compound	symmetry	method	remark	result
hexagonal VKI3	P63/mmc	MACE-MPA-0 (machine-learned potential)	not the ground state; without LO-TO splitting	highest phonon wavenumber at q = 0 (without LO–TO splitting) 215 1/cm
In4Te3N	Pm-3m	DFT (r2SCAN)	-	electronic DOS in a window of about ±0.4 eV centered on the Fermi energy 0.390 states/eV per atom
Ni2SnPbO6	R3	hybrid DFT (HSE06)	-	mean atomic volume 11.5 Å³ per atom
rhombohedral AlB3N3P	R3m	DFT-LDA	-	ΔHf -0.89 eV/atom